First-principles data

Cs3S6Th2Y [C2/m, no. 12] was studied in r²SCAN+rVV10, where its V/N equals 29.5 Å³ per atom.
Within r²SCAN, HfN6Ta3 [P2_1/m, no. 11] is found to have a V/N of 10.9 Å³ per atom.